amorphous Al2O3 surface with an OH density of 7.2 nm⁻², reaction Hthd → thd* + H* (by O-H scission; Hthd = 2,2,6,6-tetramethyl-3,5-heptanedione (enol)), supercell area of 2.22 nm² by r2SCAN+rVV10 (remark: one patch of a glass that a learned potential made; the slab has a lower form) → H–O bond length of the newly formed bond in the product 1.05 Å, O–Al bond length of the newly formed bond in the product 1.91 Å
model native oxide of W: a-WO3, 4.1 OH nm⁻², reaction Ru(C6H6)(chd) → C12H13Ru* + H* (by C-H scission; Ru(C6H6)(chd) = (benzene)(1,3-cyclohexadiene)ruthenium), supercell area of 1.46 nm² by r2SCAN+rVV10 (remark: one patch of a glass that a learned potential made) → H–O bond length of the newly formed bond in the product 0.97 Å, C–W bond length of the newly formed bond in the product 2.04 Å
methylated a-SiO2 slab modeling SiOCH, bearing 2.8 Si-CH3 groups and 1.4 OH groups per nm², reaction PhPO3H2 → C6H6O3P* + H* (by O-H scission, opening one of the surface's Si-O bonds; PhPO3H2 = phenylphosphonic acid), supercell area of 1.45 nm² by r2SCAN+rVV10 (remark: one patch of a glass that a learned potential made; the slab may have a lower form) → H–O bond length of the newly formed bond in the product 1.00 Å, O–Si bond length of the newly formed bond in the product 1.68 Å
amorphous HfO2 slab with a surface OH density of 6.7 nm⁻² after a single ligand exchange between Ru(EtCp)2 and O-H* giving O-Ru(EtCp)* and HEtCp, reaction Ru(EtCp)* + H2 → RuH(EtCp)* + H* (with that H on an atom that held the fragment), supercell area of 1.19 nm² by r2SCAN+rVV10 (remark: one patch of a glass that a learned potential made; the reference surface relaxed to a lower form) → H–O bond length of the newly formed bond in the product 1.03 Å, Ru–H bond length of the newly formed bond in the product 1.69 Å